compound & space group & system & method & result \\
\hline
PbSrNb2O6(100) & I-42m & 5.7 Å thick & GGA-PBE & average nearest-neighbor distance 2.029 Å; film thickness t from the outermost nuclear positions 5.864 Å; smallest interatomic separation 1.844 Å \\
CuZn(11-20) & R-3m & 5.2 Å thick & LDA & average nearest-neighbor distance 2.435 Å; film thickness t from the outermost nuclear positions 3.884 Å; smallest interatomic separation 2.393 Å \\
CoNi4(001) & C2/m & 15.7 Å thick & GGA-PBEsol & average nearest-neighbor distance 2.410 Å; film thickness t from the outermost nuclear positions 14.42 Å; smallest interatomic separation 2.363 Å \\
Zn2SSe(11-20) & R3m & 5.9 Å thick & GGA-PBE & average nearest-neighbor distance 2.336 Å; film thickness t from the outermost nuclear positions 4.376 Å; smallest interatomic separation 2.278 Å \\
CaF2-type nickel disilicide(111) & - & 9.4 Å thick & GGA-PBE & average nearest-neighbor distance 2.330 Å; film thickness t from the outermost nuclear positions 7.617 Å; smallest interatomic separation 2.320 Å \\
tungsten(111) & Pm-3n & 4.0 Å thick & GGA-PBEsol & average nearest-neighbor distance 2.562 Å; film thickness t from the outermost nuclear positions 2.309 Å; smallest interatomic separation 2.524 Å \\
In4GaAs2Sb3(010) & Cm & 8.9 Å thick & r²SCAN & average nearest-neighbor distance 2.642 Å; film thickness t from the outermost nuclear positions 7.533 Å; smallest interatomic separation 2.441 Å \\
SrCdGeTe4 & - & (100) film, ~13 Å thick, indexed on the ordered crystal's axes, outermost Te replaced by Se & GGA-PBE & average nearest-neighbor distance 2.705 Å; height difference Δz between the highest and lowest atoms 11.00 Å; nearest-neighbour distance from a substitution site to the rest of the slab 2.397 Å \\
Ag3Pt(111) & Pm-3m & 9.3 Å thick & GGA-PBEsol & average nearest-neighbor distance 2.794 Å; film thickness t from the outermost nuclear positions 6.993 Å; smallest interatomic separation 2.757 Å \\
Al2B3N5(100) & C2 & 9.4 Å thick & GGA-PBEsol & average nearest-neighbor distance 1.569 Å; film thickness t from the outermost nuclear positions 8.335 Å; smallest interatomic separation 1.440 Å \\
scheelite-type zirconium orthosilicate(101) & - & 12.9 Å thick & GGA-PBEsol & average nearest-neighbor distance 1.723 Å; film thickness t from the outermost nuclear positions 12.24 Å; smallest interatomic separation 1.607 Å \\
hcp iridium(10-10) & - & 14.3 Å thick & GGA-PBE & average nearest-neighbor distance 2.692 Å; film thickness t from the outermost nuclear positions 12.40 Å; smallest interatomic separation 2.649 Å \\